DFT results

Task: estimate the PBEsol result for Ti4Si3Ge in P2/m (+2.4% biaxial strain in the (001) plane).
Answer: lattice constant a 4.391 Å, lattice constant b 3.704 Å, lattice constant c 7.391 Å, density 4.832 g/cm³, mean distance to the nearest neighbour 2.603 Å and shortest distance from Ge to its first shell of neighbours 2.650 Å

Q: What does PBE+U give for Ba4FeTaO8 (barium iron tantalum oxide) in Cmmm?
A: The lattice constant a is 5.805 Å, the lattice constant b is 13.40 Å and the lattice constant c is 5.802 Å.

Task: estimate the PBE result for Ga4PN3 in P-43m.
Answer: lattice constant a 4.801 Å, density 5.282 g/cm³ and mean distance to the nearest neighbour 2.057 Å

Q: What does PBE give for a two-dimensional crystal of CoMoS2Se2 (+3% uniaxial strain in its plane, at right angles to a shortest lattice vector)?
A: The lattice constant a is 3.106 Å, the lattice constant b is 6.007 Å, the mean distance to the nearest neighbour is 2.356 Å, the height between the outermost atoms is 3.166 Å, the shortest distance from Co to its first shell of neighbours is 2.271 Å and the longest distance from Co to its first shell of neighbours is 2.476 Å.